With LDA, we obtain for the NiSi<sub>2</sub>–Si junction (A orientation, doping density 2.5 × 10²⁰ cm⁻³, P fraction 1/3 in plane 0) a Φ<sub>Bn</sub> of 0.123 eV, a separation work of 2.69 J m-2, an energy depth of E<sub>F</sub> within the slab's own electronic bands of 0.00 eV and a log₁₀(p-type contact resistivity ρ<sub>c</sub>) of -8.66 Ω cm².